Calculated properties

Compound & Space group & Case & Functional & Ionization energy [eV] \\
\hline
C₉H₁₁ClCuN₆ & Pmn2₁ & (100) surface, CuC₃N₂H₃Cl-terminated, with H beneath, from the bulk band edges & hybrid DFT (HSE06) & 7.18 \\